Task: estimate the r2SCAN meta-GGA result for the tetragonal Cu2O2Sr(103) surface (I41/amd).
Answer: surface energy 0.90 J/m²

Q: What does r2SCAN meta-GGA give for the monoclinic Au8GaK4(201) surface (C2/m)?
A: The surface energy is 0.54 J/m².

Q: What does r2SCAN meta-GGA give for the (110) surface of Ag2In2GeS6 (Cc)?
A: The surface energy is 0.31 J/m².

Q: What does RPBE give for the monoclinic Cu5Sn2Te7(111) surface (C2)?
A: The surface energy is 0.22 J/m².

Q: What does r2SCAN meta-GGA give for the cubic CInTb3(110) surface (Pm-3m)?
A: The surface energy is 1.33 J/m².

Task: estimate the r2SCAN+rVV10 result for the hexagonal Ge3Th5(10-11) surface (P63/mcm).
Answer: surface energy 1.53 J/m²

Q: What does r2SCAN+rVV10 give for the tetragonal Al2BiSb(116) surface (I-42d)?
A: The surface energy is 0.75 J/m².

Task: estimate the r2SCAN meta-GGA result for the monoclinic AsNb7O48Pb16Ti4Zn4(001) surface (Cm).
Answer: surface energy 0.78 J/m²